Crystal; System; Functional; Remark; Result
α-cristobalite SiO₂(101) surface with 4.9 Cl atoms per nm²; reaction Cl* + Hf(NEtMe)4 → NEtMe* + HfCl(NEtMe)3 (Hf(NEtMe)4 = tetrakis(ethylmethylamido)hafnium), slab cell with a surface area of 1.63 nm²; optB88-vdW//r2SCAN+rVV10; "not checked against measurements; the gaseous product is hardly bound there"; reaction energy from the separated reactants to the adsorbed products -0.63 eV
bare (100) face of copper; "reaction [C4H9S]* + MoCl5 → Cl* + [C4H9S]MoCl4 at a full inhibitor layer of butanethiol (bound by BuSH → C4H9S* + ½ H2; 5.9 per nm²), less one molecule per cell,, 1.01 nm² supercell, gas pressure 10 Pa"; transition-state theory on optB88-vdW//r2SCAN+rVV10; "not checked against measurements; from a constrained structure, not a true saddle; the reference layer relaxed to a lower form; the top may be a constrained point on the way into the layer; with estimated vibrations"; log10 γ (γ = reaction probability per collision) at 400 °C 0.0
amorphous Al2O3 with 7.2 OH per nm²; "reaction O-H* + MoO2Cl2 → O-MoO2Cl* + HCl at a full inhibitor layer of octylphosphonic acid (bound by OctPO3H2 → OctPO3H2*; 4.5 per nm²), less one molecule per cell,, 1.11 nm² cell, gas at 10 Pa"; transition-state theory on optB88-vdW//r2SCAN+rVV10; "not checked against measurements; from a constrained structure, not a true saddle; one patch of a glass that a learned potential made; the reference layer relaxed to a lower form; the slab has a lower form; the top may be a constrained point on the way into the layer; with estimated vibrations"; log k (base 10, k in s⁻¹) for the surface reaction from the adsorbed state at 400 °C 4.8
β-Si₃N₄(0001) terminated with 6.0 Cl/nm² and 6.0 NH/nm²; reaction Cl* + Hf(NMe2)4 → NMe2* + HfCl(NMe2)3 (Hf(NMe2)4 = tetrakis(dimethylamido)hafnium), slab cell with a surface area of 1.50 nm²; HSE06-D3(BJ)//r2SCAN+rVV10; r2SCAN+rVV10 missed its lab check on barriers; "activation barrier from the adsorbed state 2.09 eV; apparent activation energy relative to the separated reactants 1.41 eV"
F-terminated amorphous HfO₂ (6.7 F nm⁻²); "reaction [C2H6N]* + MoO2Cl2 → Cl* + [C2H6N]MoO2Cl at a full inhibitor layer of (dimethylamino)trimethylsilane (bound by SiMe3(NMe2) + F* → C2H6N* + SiC3H9F; 2.5 per nm²), less one molecule per cell,, 1.19 nm² supercell, gas pressure 10 Pa"; transition-state theory on r2SCAN+rVV10; "not checked against measurements; one patch of a glass that a learned potential made; the slab has a lower form; with estimated vibrations"; "log10 of the frequency factor for reaction of the adsorbed molecule in s⁻¹ at 400 °C 13.2; log k (base 10, k in s⁻¹) for the surface reaction from the adsorbed state at 400 °C -3.5"
Si(100)-(2×1), with one H on each dimer atom; reaction Si-H* + Hf(MeCp)2Me(OMe) → Si-OMe* + HfH(MeCp)2Me (Hf(MeCp)2Me(OMe) = methoxo(methyl)bis(methylcyclopentadienyl)hafnium), 1.18 nm² cell, gas at 10 Pa; transition-state theory on HSE06-D3(BJ)//r2SCAN+rVV10; "r2SCAN+rVV10 missed its lab check on sticking probabilities; a higher saddle may lie on the way; an unconfirmed saddle; from a constrained structure, not a true saddle"; log k (base 10, k in s⁻¹) for the surface reaction from the adsorbed state at 250 °C -2.8
bare (110) face of molybdenum; "reaction C4H7O* + H2 → C4H8O + H* at a full inhibitor layer of butanoic acid (bound by nPrCOOH → C4H7O* + O* + ½ H2; 3.9 per nm²), slab cell with a surface area of 1.54 nm²"; optB88-vdW//r2SCAN+rVV10; "r2SCAN+rVV10 missed its lab check on layers' densities and losses; the top comes before the co-reactant splits"; "activation barrier from the adsorbed state 0.25 eV; apparent activation energy relative to the separated reactants 0.37 eV"
amorphous MoO3 with 4.1 OH per nm² (a model of molybdenum's native oxide); "H2 adsorbed on a full inhibitor layer of acetic acid (bound by AcOH + OH* → C2H3O2* + H2O; 4.1 per nm²), 1.46 nm² cell"; transition-state theory on r2SCAN+rVV10; "this method missed its lab check on layers' densities and losses; one patch of a glass that a learned potential made; the reference surface relaxed to a lower form"; "log10 of the prefactor of molecular desorption in s⁻¹ at 250 °C 12.7; log10 of the first-order rate constant for molecular desorption in s⁻¹ at 250 °C 12.9; log10 of the first-order rate constant for molecular desorption in s⁻¹ at 350 °C 12.9; log10 of the first-order rate constant for molecular desorption in s⁻¹ at 450 °C 12.8"
disordered RuO2 layer on Ru(0001), with 3.8 OH per nm² (a model of ruthenium's native oxide); "bis(ethylcyclopentadienyl)ruthenium adsorbed on a full inhibitor layer of butanethiol (bound by BuSH + OH* → C4H9S* + H2O; 3.8 per nm²), 1.57 nm² cell"; r2SCAN+rVV10; one patch of a glass that a learned potential made; "minimum interatomic distance between H of the adsorbed molecule and S of the inhibitor layer 2.83 Å; elevation of the precursor's Ru above the highest non-hydrogen atom of the undisturbed layer 0.2 Å; Bader charge of the adsorbate 0.00 e"
pristine C54-TiSi₂(001); "reaction Hf(NMe2)4 → C8H23HfN4* + H* (by C-H scission; Hf(NMe2)4 = tetrakis(dimethylamido)hafnium) at a full inhibitor layer of aniline (bound by aniline → C6H6N* + H*; 4.5 per nm²), 1.57 nm² supercell, gas pressure 10 Pa"; transition-state theory on optB88-vdW//r2SCAN+rVV10; "not checked against measurements; a higher saddle may lie on the way; the inhibitors move aside, over an unknown barrier; the slab has a lower form; with estimated vibrations"; "log k (base 10, k in s⁻¹) for the surface reaction from the adsorbed state at 250 °C -18.0; decadic logarithm of the reverse reaction rate constant, k in s⁻¹, at 250 °C 3.7; log10 γ (γ = reaction probability per collision) at 250 °C -30.2"
bare (110) face of tungsten; "reaction W(CO)6 → W(CO)5* + CO* at a full inhibitor layer of aniline (bound by aniline → C6H6N* + ½ H2; 2.7 per nm²), less one molecule per cell,, slab cell with a surface area of 1.48 nm²"; r2SCAN+rVV10; "not checked against measurements; from a constrained structure, not a true saddle; the top may be a constrained point on the way into the layer"; "apparent activation energy relative to the separated reactants -0.51 eV; TS energy on the inhibited surface relative to that on the uninhibited surface, each at its best site 4.92 eV"
clean (100)-oriented TiN surface; "reaction Ru(EtCp)(NC4H4) → C11H12NRu* + H* (by C-H scission, on the surface's metal atoms; Ru(EtCp)(NC4H4) = (ethylcyclopentadienyl)(pyrrolyl)ruthenium) at a full inhibitor layer of aniline (bound by aniline → C6H6N* + ½ H2; 4.5 per nm²), less one molecule per cell,, 1.78 nm² supercell, gas pressure 10 Pa"; transition-state theory on rev-vdW-DF2//r2SCAN+rVV10; "not checked against measurements; other bonds change too; with estimated vibrations"; decadic logarithm of the reverse reaction rate constant, k in s⁻¹, at 250 °C 11.0
wurtzite CoO(0001) with 5.7 bridging OH per nm² (a model of cobalt's native oxide); "reaction O-H* + MoO2Cl2 → O-MoO2Cl* + HCl at a full inhibitor layer of aniline (bound by aniline + OH* → C6H6N* + H2O; 3.6 per nm²), 1.40 nm² cell"; r2SCAN+rVV10; -; "H–Cl distance of the forming or breaking bond in the activated complex 1.37 Å; shorter reacting Mo–O bond distance at the saddle point 1.85 Å; transition-state Mo-O distance of the reacting pairs, longer of the two 2.24 Å; O–H distance of the forming or breaking bond in the activated complex 1.56 Å; Mo–Cl distance of the forming or breaking bond in the activated complex 2.97 Å"
hydroxylated monoclinic ZrO2(-111), with 4.5 bridging OH per nm²; "tricarbonyl(trimethylenemethane)ruthenium adsorbed on a full inhibitor layer of ethanol (bound by EtOH + OH* → C2H5O* + H2O; 4.5 per nm²), less one molecule per cell,, 1.33 nm² cell, gas at 10 Pa"; transition-state theory on rev-vdW-DF2//r2SCAN+rVV10; "not checked against measurements; with estimated vibrations"; log10 of the equilibrium fractional coverage by the intact molecule at 250 °C, ignoring reactions -6.9
bare Ru(0001); reaction Mn(EtCp)2 → Mn(EtCp)* + EtCp* (Mn(EtCp)2 = bis(ethylcyclopentadienyl)manganese), 1.01 nm² cell; RPBE//r2SCAN+rVV10; "not checked against measurements; the gas's spin state is unsure"; reaction energy from the separated reactants to the adsorbed products -2.15 eV
bare (0001) face of cobalt; bis(cyclopentadienyl)dimethylhafnium adsorbed, 0.84 nm² supercell, gas pressure 10 Pa; transition-state theory on r2SCAN+rVV10; -; log10 of the equilibrium fractional coverage by the intact molecule at 250 °C, ignoring reactions -2.0
4H-SiC(0001) with each outermost Si atom capped by a single OH; reaction O-H* + Hf(OtBu)4 → O-Hf(OtBu)3* + tBuOH (Hf(OtBu)4 = tetrakis(tert-butoxo)hafnium), 1.80 nm² supercell, gas pressure 10 Pa; transition-state theory on r2SCAN+rVV10; "this method missed its lab check on sticking probabilities; on the hexagonally stacked one of this polytype's two terraces"; "log10 of the net rate per site in s⁻¹ at 150 °C, ignoring competing reactions -2.6; log10 of the net rate per site in s⁻¹ at 250 °C, ignoring competing reactions -3.5; log10 of the net rate per site in s⁻¹ at 350 °C, ignoring competing reactions -4.1; log10 of the net rate per site in s⁻¹ at 450 °C, ignoring competing reactions -4.5"
Ge(100)-(2×1), with one H on each dimer atom; MoCl5 adsorbed, 1.28 nm² cell; transition-state theory on rev-vdW-DF2//r2SCAN+rVV10; "not checked against measurements; an electron probably moves on adsorption"; "Arrhenius E_des for intact molecular desorption at 250 °C 0.76 eV; log10 of the first-order rate constant for molecular desorption in s⁻¹ at 150 °C 7.9; log10 of the first-order rate constant for molecular desorption in s⁻¹ at 250 °C 9.6; log10 of the first-order rate constant for molecular desorption in s⁻¹ at 350 °C 10.8; log10 of the first-order rate constant for molecular desorption in s⁻¹ at 450 °C 11.6"
AlN(0001), with NH2 on three in four of the top Al atoms and NH3 on the rest, carrying the product of Ru(PhEt)(Et-chd) → Ru(PhEt)* + Et-chd; reaction Ru(PhEt)* + H2 → RuH(PhEt·H)*, slab cell with a surface area of 1.00 nm²; r2SCAN+rVV10; "a structure isn't fully relaxed; the polar slab has an unscreened field; the precursor's own reaction is doubtful"; "H–C separation at the saddle point for the bond that forms 1.23 Å; Ru–H separation at the saddle point for the bond that forms 1.62 Å; transition-state distance of the cleaved H-H bond 3.02 Å; lower limit of the transition-state imaginary frequency 346 cm-1"